Simulation summary

r²SCAN predicts that Cd2Sn2AsSb3 in C2 ((100) in-plane biaxial strain of -1.5%) has a cell parameter a of 14.37 Å, a b-axis length of 6.389 Å, a c lattice constant of 6.357 Å, a calculated density of 5.700 g/cm3, a mean nearest-neighbour distance of 2.711 Å and a minimum first-shell coordination distance d_min of As of 2.649 Å.
r²SCAN+D3(BJ) predicts that PdO2F5 in P1 has a cell parameter a of 3.978 Å, a b-axis length of 4.772 Å, a c lattice constant of 6.180 Å, a calculated density of 3.959 g/cm3, a mean nearest-neighbour distance of 1.730 Å and a minimum first-shell coordination distance d_min of F of 1.898 Å.